First-principles data

CdCu2SiSe2Te2 (space group No. 42), (100)-plane biaxial strain: -1.5% by r²SCAN → calculated smallest direct gap 0.574 eV
Sc6Mg2O (space group No. 225), (001)-plane biaxial strain: -3.6% by LDA → density of states within about 0.2 eV of the Fermi level 1.235 states/eV per atom
In2TeSe (space group No. 69) by HSE06 → electron effective mass 0.49 m_e
Al3Cu4 (space group I4/mmm), on the lattice of Ti3Cu4 by r²SCAN → calculated band gap 0.00 eV [measured: unstrained Al3Cu4 (monoclinic): band gap 0 eV (metallic, no gap)]
AgP2BiSe6, sheet by LDA → hole mass (harmonic mean over directions) 0.867 m_e
TaHfK2O6 (space group No. 123) by PBEsol → density of states within about 0.2 eV of the Fermi level 0.539 states/eV per atom, shear modulus (Hill average) 99.81 GPa, Young's modulus (Hill average) 251.0 GPa, elastic constant C11 295.7 GPa, elastic constant C12 152.1 GPa, elastic constant C13 66.26 GPa
Pb7SSe4Te2 (space group No. 166), uniaxial strain ε = +1.6% along [11-20] by r²SCAN → lattice constant c 75.24 Å, density 7.937 g/cm³, mean distance to the nearest neighbour 3.093 Å, shortest distance from Pb to its first shell of neighbours 3.014 Å, longest distance from Pb to its first shell of neighbours 3.241 Å, mean transverse strain -0.500 %
CoNi5 (space group P4/mmm) by r²SCAN → magnetic moment 0.91 μB/atom
PdOsSc2 (space group No. 123), with the lattice vectors of Sc2OsNi by PET-OMat-S (machine-learned potential) → shear modulus (Hill average) 71.76 GPa, Young's modulus (Hill average) 188.5 GPa, elastic constant C11 270.7 GPa, elastic constant C12 117.2 GPa, elastic constant C13 121.0 GPa, elastic constant C33 257.9 GPa
InSe (space group C2/m), +2% uniaxial strain along [100] by HSE06+D3 → volume 27.7 Å³/atom
Al4Ir3Pt (space group No. 229) by r²SCAN → density 13.35 g/cm³, mean distance to the nearest neighbour 2.609 Å, lattice constant a 6.025 Å, mean distance from the Ir site to its 8 nearest neighbours 2.609 Å
C4H2N2S4 (space group No. 14), under 4.5 GPa by SG4 → density of states within about 0.4 eV of the Fermi level 0.278 states/eV per atom
Rb2SeI6 (space group No. 225) by PET-MAD-S 1.6 (machine-learned potential) → formation energy -0.94 eV/atom
Zr2SrBaO6 (space group No. 44), uniaxial strain ε = +2% along [100] by r²SCAN → energy relative to the unstrained cell 3.936 meV/atom, uniaxial stress, positive in tension 4.561 GPa
Pd7V (space group No. 139), (110)-plane biaxial strain: +1% by r²SCAN → lattice constant a 3.914 Å, lattice constant c 15.50 Å, density 11.13 g/cm³, mean distance to the nearest neighbour 2.700 Å, shortest distance from V to its first shell of neighbours 2.686 Å, longest distance from V to its first shell of neighbours 2.793 Å
SnO (space group P63mc) by r2SCAN+rVV10 → density 5.942 g/cm³, mean distance to the nearest neighbour 2.163 Å, lattice constant a 3.793 Å, lattice constant c 12.08 Å, mean distance from the Sn site to its 4 nearest neighbours 2.257 Å [measured: SnO (tetragonal, P4/nmm): density 6.446 g/cm³]
CdPdMnTi (space group No. 47) by r²SCAN (remark: doubtful) → density of states within about 0.2 eV of the Fermi level 0.690 states/eV per atom, mean Fermi velocity 3.610 10⁵ m/s, spin polarisation near the Fermi level -20.35 %, largest spin moment on one atom 3.234 μB
MoVTi2S8 (space group No. 25) by rMS-RPBEl → density of states within about 0.4 eV of the Fermi level 0.382 states/eV per atom
Pt3Rh (space group No. 59) by r²SCAN (remark: doubtful) → volume 15.1 Å³/atom
TiScNa2Se4 (space group No. 10) by HSE06 → magnetic moment 0.12 μB/atom
Pt3NiSi8 (space group No. 221), biaxially strained by +2.4% in the (110) plane, cell otherwise fixed by PBEsol (remark: doubtful) → energy relative to the unstrained cell 16.78 meV/atom
Au2CdSnS4 (space group Pmn21), on the lattice of Au2CdGeS4 by r²SCAN → electron effective mass 0.44 m_e
γ''-NbNi3 (space group I4/mmm), +1.5% biaxial strain in the (001) plane by r²SCAN → calculated band gap 0.00 eV
ZrHfS2Se2 (space group No. 8) by r2SCAN+rVV10 → lattice constant a 13.68 Å, lattice constant b 3.711 Å, lattice constant c 6.429 Å, density 5.669 g/cm³, mean distance to the nearest neighbour 2.587 Å